tetragonal InGaSb2(100) [zincblende (110)] on cubic ZrOS(110)
functional: r2SCAN+rVV10 with HSE06 band edges
hole barrier from InGaSb2 into ZrOS: 2.31 eV
electron barrier from ZrOS into InGaSb2: -1.06 eV

monolayer MoTe2 on RuAl(110)
functional: r2SCAN+rVV10
work of adhesion W_adh for rigid separation: 1.654 J/m²
interlayer distance: 2.584 Å
contact work function: 4.852 eV
VL shift on addition of the two-dimensional layer: -0.563 eV

W2C(111) (ζ-Fe2N structure) covered by Rh(111)
functional: r2SCAN+rVV10
remark: this method failed its lab check
ideal work of separation (W_sep): 4.34 J/m²
effective work of adhesion min(W_sep, 2γ_metal): 4.34 J/m²
wetting angle: 51 °

orthorhombic CaPtO3(110) on orthorhombic CsS(101)
functional: r2SCAN+rVV10 with HSE06 band edges
hole barrier from CaPtO3 into CsS: 0.41 eV
electron barrier from CsS into CaPtO3: 0.82 eV